Computed values

Task: estimate the HSE06 hybrid DFT result for a La-on-Hf substitution complexed with a F-on-O substitution in polar orthorhombic hafnium(IV) oxide (space group Pca21, orthorhombic) (charge +1, spin 1/2, on the O site with 3 Hf at a mean 2.10 Å, about C1 symmetry, nucleus: La with 7 O at 2.29 to 2.97 Å and 1 F at 2.46 Å, part of the defect, 2.31 Å from the atom with the most spin) (remark: a lower, rearranged state exists; the electron may be partly the host's own; the isotropic part lacks core polarization).
Answer: smallest-magnitude principal value of the HFC tensor A(¹³⁹La) 61.5 MHz, intermediate-magnitude principal value of the ¹³⁹La hyperfine tensor 62.3 MHz and principal ¹³⁹La hyperfine coupling of largest magnitude 211 MHz

Task: estimate the HSE06 hybrid DFT result for an Y-on-La substitution complexed with a Hf-on-La substitution in hexagonal lanthanum sesquioxide (space group P-3m1, trigonal) (charge 0, spin 1/2, about C1 symmetry, nucleus: La with 7 O at 2.34 to 2.75 Å, 3.85 Å from the atom with the most spin) (remark: the isotropic part lacks core polarization).
Answer: smallest-magnitude principal value of the HFC tensor A(¹³⁹La) 19.8 MHz, intermediate-magnitude principal value of the ¹³⁹La hyperfine tensor 21.0 MHz and principal ¹³⁹La hyperfine coupling of largest magnitude 21.1 MHz